First-principles data

orthorhombic AgCa2 (Pnma), neutral Ca self-interstitial (Ca_{i}), 24-atom simulation cell
functional: DFT-r2SCAN
maximum host-atom displacement Δr_max: 0.678 angstrom

rhombohedral Ba2IrNiZn6 (R-3m), (10-10) slab, 7.6 Å thick
functional: DFT-PBEsol
γ_surf: 0.99 J/m^2

rhombohedral KO3Ru (R-3), neutral Ru vacancy (V_{Ru}), 70-atom cell, chemical potentials of the pure elements
functional: TM
remark: doubtful: it includes the strain energy of another functional's geometry
defect formation energy: 4.06 eV

cubic AlO3Sr (Pm-3m)
functional: DFT-HSE06
bulk modulus K: 167 GPa

Ta2Ge (I4/mcm), (101) surface, 8.0 Å film
functional: DFT-HSE06
vacuum work function: 3.98 eV

monoclinic HfMoSi6Ti (P2), substitutional W on the Hf site (W_{Hf}), 1 in every 4 substituted
functional: vdW-DF3-opt1
density of electronic states g(E) within roughly 0.4 eV on either side of the Fermi level: 0.300 states/eV per atom

orthorhombic Mn6MoTi5 (Immm)
functional: DFT-PBEsol
mean atomic volume: 12.7 A^3/atom

NbMo5Pt2 (P-4m2)
functional: DFT-r2SCAN
density of electronic states g(E) within roughly 0.4 eV on either side of the Fermi level: 1.018 states/eV per atom
ΔE_mix vs. Pm-3n Mo3Pt and Pm-3n Nb3Pt: -1.584 meV/atom

Fe16IrAu (C2/m)
functional: MACE-MPA-0 (machine-learned potential)
G_VRH: 78.41 GPa
Hill-averaged Young's modulus: 206.2 GPa
Γ-point frequency of the computational cell's topmost phonon branch: 261.6 cm⁻¹
ΔE_mix vs. I4/mmm Fe8Ir and I4/mmm Fe8Au: 4.524 meV/atom
polycrystalline Poisson's ratio ν (Hill average): 0.315
longitudinal sound speed in the polycrystalline material: 5.537 km/s

trigonal NbRu6Ta2Ti3 (P-3m1), substitutional Zr on the Ta site (Zr_{Ta}), 1 in every 8 substituted
functional: DFT-HSE06
density of electronic states g(E) within roughly 0.4 eV on either side of the Fermi level: 0.638 states/eV per atom

cubic Cu4NbPd (F-43m), neutral Pd vacancy (V_{Pd}), 24-atom simulation cell
functional: OFR2
density of electronic states g(E) within roughly 0.4 eV on either side of the Fermi level: 0.598 states/eV per atom

CdI2-type S2Si, substitutional Fe on the Si site (Fe_{Si}), 1 in every 9 substituted
functional: r2SCAN+D3(BJ)
a-axis lattice constant: 3.277 angstrom
cell parameter along the c axis: 5.815 angstrom
mean distance between the dopant and its 6 nearest neighbours: 2.293 angstrom
atomic volume change ΔΩ/Ω_0: -0.436 %

tetragonal C5NTi3V3 (P4/mmm), neutral vanadium vacancy (Vac_{V}) (next to 6 C), 48-atom cell, chemical potentials of the pure elements
functional: MACE-MPA-0 (machine-learned potential)
remark: doubtful: the cell's symmetry or starting geometry may have kept it from a lower structure
defect formation energy: 5.46 eV

tetragonal MoNiTi4 (P4/mmm), neutral Mo vacancy (V_{Mo}), 24-atom cell, chemical potentials of the pure elements
functional: MACE-MPA-0 (machine-learned potential)
defect formation energy: 1.50 eV

orthorhombic BrI2Na3 (Immm), (001) slab, 13.3 Å thick
functional: DFT-PBEsol
calculated direct gap E_g,dir: 3.138 eV

tetragonal GaInNa2Se4 (I-4), (100) slab, 10.1 Å thick
functional: HSEsol
calculated direct gap E_g,dir: 2.455 eV

monoclinic NP3Ru2 (Pm)
functional: DFT-r2SCAN
crystal density: 6.499 g/cm^3
nearest-neighbor distance averaged over all atoms: 2.031 angstrom
a-axis lattice constant: 4.798 angstrom
b: 2.867 angstrom
cell parameter along the c axis: 5.741 angstrom
β (conventional cell): 91.23 degrees

Mo12PtAg2Al (P2/m)
functional: r2SCAN+rVV10
density of electronic states g(E) within roughly 0.4 eV on either side of the Fermi level: 0.723 states/eV per atom

Ta2NbCo9 (R-3m), (0001) surface, 18.5 Å film
functional: HSEsol
remark: doubtful: it includes the strain energy of another functional's geometry
γ_surf: 0.14 J/m^2

trigonal Al3PdRh2Zr3 (P31m), substitutional Mn on the Rh site (Mn_{Rh}), 1 in every 6 substituted
functional: DFT-r2SCAN
a-axis lattice constant: 7.207 angstrom
cell parameter along the c axis: 3.433 angstrom
mean distance between the dopant and its 9 nearest neighbours: 2.699 angstrom
atomic volume change ΔΩ/Ω_0: -0.853 %

Ti2TaNbN4 (I4/mmm), (100) surface, 10.8 Å film
functional: DFT-HSE06
vacuum work function: 2.82 eV

tetragonal Al3CuNi4 (P4/mmm), (110) slab, 6.1 Å thick
functional: DFT-PBEsol
vacuum work function: 4.89 eV

hexagonal BiN2Sc4Sn (P-6m2), (11-20) slab, 6.6 Å thick
functional: DFT-r2SCAN
γ_surf: 1.22 J/m^2

trigonal CaInMg (P31m), neutral Ar interstitial (Ar_{i}), 27-atom simulation cell
functional: BLYP
density of electronic states g(E) within roughly 0.4 eV on either side of the Fermi level: 0.531 states/eV per atom